First-principles data

We ran DFT-LDA on Y3In3Se5S (No. 8) (remark: doubtful: it includes the strain energy of another functional's geometry) and found that its ΔE_mix vs. R3m YInSe2 and R3m YInS2 is 0.194 meV atom⁻¹.